First-principles data

| compound | system | method | remark | result |
|---|---|---|---|---|
| amorphous indium gallium oxide with an atomic In:Ga ratio of 3:1 | O atom (bonded to 4 In; 3.27 Å from the defect) at interstitial H (charge +1; as a hydroxyl; nearest metals Ga at 2.3 Å, In at 2.6 Å, In at 2.8 Å, In at 3.0 Å and In at 3.0 Å) | LAK on r²SCAN geometries | such values missed their lab check; a learned potential made the glass | ¹⁷O NMR quadrupolar coupling parameter C_Q 0.67 MHz |
| gas-phase dissociation PdCp⁺ → Pd⁺ + Cp | - | ωB97M-V//ωB97X-D3(BJ) | not checked against measurements | fragmentation energy at 0 K 3.02 eV |
| CO(ads) → C(ads) + O(ads) over Si-terminated Mo3Si (110) | - | r²SCAN+rVV10//rev-vdW-DF2 | not checked against measurements | reaction energy with each species adsorbed separately 0.72 eV |
| orthorhombic Pbcn Hf0.5Zr0.5O2 | zero external stress, random alloy modelled by one Hf16Zr16O64 SQS | DFT-PBEsol | - | shortest axis of the pseudocubic unit cell 4.944 Å; pseudocubic lattice parameter bpc, with apc ≤ bpc ≤ cpc 5.199 Å; longest pseudocubic axis 5.697 Å |